DFT results

crystal	space group	theory	remark	result	lab value
hexagonal Ta2AlC(0001) on c-BN(110)	-	r2SCAN+rVV10	this method failed a lab check: work of separation	ideal work of separation 3.77 J/m^2	-
amorphous P0.7Zr0.3O2.35 on 4H-SiC	-	r2SCAN with hybrid band edges	a learned potential made the glass; this method failed a lab check: barrier for electrons	CBM of the insulator relative to the semiconductor 2.92 eV	-
hexagonal strontium nickelate	-	HSE	-	theoretical direct gap E_g^dir 3.21 eV	-
CuPd(110) on HfO2(210) (polar orthorhombic hafnia structure)	-	r2SCAN+rVV10 with HSE06 band edges	-	n-SBH 3.08 eV	-
cubic lithium chloride (100) on a monoclinic hafnium triselenide (001) substrate	-	r2SCAN+rVV10 with HSE06 band edges	-	VBM of the film relative to the substrate -2.01 eV; CBM of the film relative to the substrate 5.05 eV	-
4H-SiC with an amorphous Mg0.5Si0.5O1.09N0.27 overlayer	-	r2SCAN with hybrid band edges	a learned potential made the glass	VBM of the semiconductor relative to the insulator 1.74 eV	-
GaN/AlN on Al0.1875Ga0.8125N(0001)	-	HSE06 + SOC	this method failed a lab check: barrier for holes	VBM of the first layer relative to the second layer 0.567 eV	the interface of GaN with AlN: valence band offset 0.8 eV (GaN's edge is the higher, ECR MBE film, in situ XPS)
hexagonal strontium(0001) on rhombohedral NaRhO2(10-14)	-	r2SCAN+rVV10 with HSE06 band edges	this method failed a lab check: a barrier's change between two metals on one substrate	n-SBH 2.11 eV; p-SBH 1.14 eV	-
cubic calcium sulfide (100) on a cubic Ca3SnO(110) substrate	-	r2SCAN+rVV10 with HSE06 band edges	-	VBM of the film relative to the substrate -3.71 eV; CBM of the film relative to the substrate -0.551 eV	-
cubic calcium(100) on tetragonal trinickel phosphide (110)	-	r2SCAN+rVV10	-	ideal work of separation 2.20 J/m^2; shortest film–substrate distance 2.66 angstrom; contact potential difference (CPD) -2.03 eV	-
Fm-3m CaF2(111) on P42/mmc PtS(101)	-	r2SCAN+rVV10	-	ideal work of separation 0.759 J/m^2; shortest film–substrate distance 2.04 angstrom; interfacial dipole shift -0.914 eV	-
tetragonal strontium tungstate (001) on an orthorhombic Bi2TeO6(010) substrate	-	r2SCAN+rVV10 with HSE06 band edges	-	VBM of the film relative to the substrate -1.15 eV; CBM of the film relative to the substrate 1.83 eV	-
tantalum(110)–titanium dioxide (101) (rutile structure) interface	-	r2SCAN+rVV10	this method failed a lab check: a work of adhesion's change between two substrates	ideal work of separation 2.94 J/m^2; W_adh (upper limit 2 × metal surface energy) 2.94 J/m^2; contact angle θ 88.5 degrees	-
4H-SiC with an amorphous Si0.8Al0.2O1.38N0.35 overlayer	-	dielectric-dependent PBE0	a learned potential made the glass	theoretical E_g of the dielectric 7.48 eV	-
cubic yttrium oxide (110) on an indium monoselenide (0001) [P63/mmc] substrate	-	r2SCAN+rVV10 with HSE06 band edges	-	VBM of the film relative to the substrate -0.603 eV; CBM of the film relative to the substrate 3.95 eV	-
MAX-phase Ti2AlN(0001) on tetragonal tin monoxide (001)	-	r2SCAN+rVV10	-	shortest film–substrate distance 2.72 angstrom; interfacial dipole shift 0.883 eV	-
orthorhombic K2La2ZrO6	Cmcm	r²SCAN	-	theoretical density 4.34 g/cm³; energy relative to competing phases 82 meV per atom; cohesive energy 6.01 eV atom⁻¹	-
cubic silicon(110) on α-CdP2(100)	-	r2SCAN+rVV10	-	ideal work of separation 1.43 J/m^2; shortest film–substrate distance 2.34 angstrom; interfacial dipole shift 1.07 eV	-
trigonal tin diselenide (0001) on monoclinic ScAl3N4(010) [wurtzite (11-20)]	-	r2SCAN+rVV10	-	ideal work of separation 0.419 J/m^2; shortest film–substrate distance 2.79 angstrom; interfacial dipole shift 0.565 eV	-
F-43m SiGe(110) on P213 OsSi(110)	-	r2SCAN+rVV10	-	ideal work of separation 2.74 J/m^2; shortest film–substrate distance 2.27 angstrom; interfacial dipole shift -0.643 eV	-
Ti5Ge3 on Cd2SeTe(001)	-	r2SCAN with HSE06 band edges	this method failed a lab check: a barrier's change between two contacts on one III–V crystal; this method failed a lab check: a barrier's change between two nitrides or other such compounds on Si or Ge	n-SBH -0.193 eV; p-SBH 1.29 eV	-
fcc copper(111) on B2 TbMg(111), lattice match 4	-	r2SCAN+rVV10	-	ideal work of separation 2.57 J/m^2; shortest film–substrate distance 2.61 angstrom; contact potential difference (CPD) 2.10 eV	-
interface between platinum and Ga2AsP(001)	-	r²SCAN	-	interfacial energy -1.53 J/m^2	-
wurtzite-derived Zn2PN3(100) on an α-Cr2O3(01-12) substrate	-	r2SCAN+rVV10 with HSE06 band edges	-	VBM of the film relative to the substrate 0.246 eV; CBM of the film relative to the substrate -0.0866 eV	-